Simulation summary

BiRuO3(OH)2 (Cc) / r2SCAN / lead of parallel spins over the best other order -145 meV per magnetic atom
FeTiSnO6 (P-421m) / r²SCAN+U+rVV10 / lead of parallel spins over the best other order -83.2 meV per magnetic atom